Simulation summary

Crystal  Space group  System  Method  Remark  Formation energy with Fermi level in mid gap [eV]  Most stable charge with Fermi level in mid gap [e]
zinc-blende InSb  F-43m  Ni on In's site, with the pure elements as reservoirs  rev-vdW-DF2 with HSE06 band edges  an unsure finite-size correction; not checked against measurements  1.25  -1
ZB InAs  -  F interstitial, chemical potentials referenced to the elemental phases  r2SCAN+rVV10 with HSE06 band edges  a lower state may be missing; not checked against measurements  -2.51  -1
ferroelectric LiTaO₃  -  Sb substitutional on Ta, chemical potentials referenced to the elemental phases  r2SCAN with HSE06 band edges  not checked against measurements  5.56  0.00
α-TeO₂  No. 92  Y substitutional on Te, chemical potentials referenced to the elemental phases  r2SCAN with HSE06 band edges  not converged with the cell's size; not checked against measurements  -7.07  -1
Ta3N5  Cmcm  La on Ta's site, on the 8f site with 6 N neighbours at a mean 2.09 Å, with the pure elements as reservoirs  rev-vdW-DF2 with HSE06 band edges  not checked against measurements  2.61  0.00
sinoite (Si₂ON₂)  -  Ir substitutional on Si, chemical potentials referenced to the elemental phases  rev-vdW-DF2 with HSE06 band edges  not converged with the cell's size; not checked against measurements  8.30  0.00
Al1 Sb1  No. 216  Sn substitutional on Sb, chemical potentials referenced to the elemental phases  r2SCAN+rVV10 with HSE06 band edges  not checked against measurements  0.99  -1
2H-WSe₂  -  Ta interstitial, chemical potentials referenced to the elemental phases  rev-vdW-DF2 with HSE06 band edges  a lower state may be missing; not checked against measurements  5.22  2
Ge4 S1 Se3  No. 2  F substitutional on Se, ordered alloy, Wyckoff site 2i with 3 Ge neighbors at an average distance of 2.57 Å, chemical potentials of the pure elements  rev-vdW-DF2 with HSE06 band edges  not checked against measurements  -1.56  1
Al3 N4 Y1  No. 8  Ta substitutional on Al, alloy with ordered site occupancy, 2a crystallographic site with 4 adjacent nitrogen atoms, 1.95 Å away on average, μ_i set to the energy per atom of each pure element  r2SCAN with HSE06 band edges  not checked against measurements  -0.17  2
yttrium aluminum garnet (Y₃Al₅O₁₂)  -  S substitutional on O, chemical potentials referenced to the elemental phases  rev-vdW-DF2 with HSE06 band edges  not checked against measurements  5.29  0.00
Cu2O  Pn-3m  S on O's site, with the pure elements as reservoirs  rev-vdW-DF2 with HSE06 band edges  not converged with the cell's size; not checked against measurements  1.53  0.00
anatase TiO2  I41/amd  In on Ti's site, with the pure elements as reservoirs  rev-vdW-DF2 with HSE06 band edges  not checked against measurements  6.38  -1
2H-MoS₂  -  Mn substitutional on Mo, chemical potentials referenced to the elemental phases  r2SCAN+rVV10 with HSE06 band edges  not checked against measurements  2.12  0.00
CuAu-I GaAlAs₂  -  Be substitutional on Ga, ordered alloy, chemical potentials referenced to the elemental phases  r2SCAN with HSE06 band edges  not checked against measurements  0.40  -1
hexagonal GaN  -  Ar interstitial, chemical potentials referenced to the elemental phases  rev-vdW-DF2 with HSE06 band edges  a lower state may be missing; not checked against measurements  9.56  0.00